Computed values

| crystal | symmetry | method | electron effective mass [electron masses] | observed |
|---|---|---|---|---|
| MnScInS3 | Cmcm | r2SCAN | 1.30 | - |
| Sr4HfP4 | P-43n | r2SCAN+rVV10 | 0.64 | - |
| AgZnPO4 | P2_1/c | r2SCAN | 0.49 | - |
| NaNbOCl4 | C2 | r2SCAN+rVV10 | 2.00 | - |
| Te | P6_3mc | r2SCAN+rVV10 | 0.10 | Te (P3121): electron mass = 0.08 m_e (density-of-states) |
| In4Se3S | Pmn2_1 | r2SCAN+rVV10 | 0.50 | - |
| Cr(SH)S | Pnma | r2SCAN | 0.54 | - |
| LiPt(SO4)2 | C2/m | r2SCAN | 2.00 | - |
| Na3GaS3 | P2_1/c | r2SCAN | 0.32 | - |
| ICl3 | P-1 | r2SCAN+rVV10 | 0.68 | - |
| α-B2O3 | P3121 | r2SCAN | 2.20 | - |
| Cs3BaPb2F9 | P-3m1 | r2SCAN | 1.50 | - |